Within DFT (PBE), Sb_Ge in ordered Ge₀.₂Si₀.₈C [No. 156] (1 in 4) (remark: doubtful) is found to have a substitutional energy of 3.26 eV.
Ta_W in WMoSe₂Te₂ [No. 187] (1 in 4) was studied in SCAN (remark: doubtful: it includes the strain energy of another functional's geometry), where its substitutional energy equals -0.64 eV.
Within DFT (PBEsol), Si substituting for Mn in Ir4Mn3Al [Im-3m] (1 in 12) is found to have a substitutional energy of -1.48 eV.
Within DFT (PBE), As_Si in TiTaSi₂ [No. 71] (under +1% of biaxial strain in the (010) plane (on the ordered crystal's own axes), 1 in 16) (remark: doubtful) is found to have a substitutional energy of 0.09 eV.
Within r2SCAN meta-GGA, S_N (site 4 of 5) in Sc₂In₂GaN₅ [No. 8] (1 in 15) is found to have a substitutional energy of 1.62 eV.
Bi_Ge in ordered Ge₀.₁Si₀.₉ [No. 160] (1 in 4) was studied in SevenNet-l3i5 (machine-learned potential), where its substitutional energy equals 1.78 eV.
Within r2SCAN meta-GGA, N_C (site 3 of 5) in TaSi₄C₅ [No. 156] (1 in 20) is found to have a substitutional energy of -1.63 eV.
Te_Sb (site 1 of 2) in In₃PSb₂ [No. 156] (1 in 8) was studied in SevenNet-0 (machine-learned potential), where its substitutional energy equals -0.47 eV.
Within DFT (PBE), Sn_Na in B1 sodium hydride (1 in 16) (remark: doubtful: it includes the strain energy of another functional's geometry) is found to have a substitutional energy of 3.29 eV.
I_Te in BiSbSe₂Te [No. 160] (1 in 7) was studied in r2SCAN+D4 (remark: doubtful: it includes the strain energy of another functional's geometry), where its substitutional energy equals 0.21 eV.
In_Si (site 2 of 2) in VSiC₂ [No. 156] (1 in 8) was studied in DFT (PBE), where its substitutional energy equals 3.07 eV.
Within rev-vdW-DF2, W_V in SbVSe₄ [No. 187] (under +2% of biaxial strain in the (0001) plane (on the ordered crystal's own axes), 1 in 4) is found to have a substitutional energy of 0.86 eV.